r2SCAN meta-GGA predicts that YAgSe2 (No. 113) has a rms displacement along one axis at 298 K (Ag) of 0.152 Å, a rms displacement along one axis at 298 K (Y) of 0.098 Å and a rms displacement along one axis at 298 K (Se) of 0.101 Å.
r2SCAN+U predicts that Sc2VO5 (No. 1) has a rms displacement along one axis at 298 K (Sc) of 0.071 Å, a rms displacement along one axis at 298 K (V) of 0.062 Å and a rms displacement along one axis at 298 K (O) of 0.078 Å.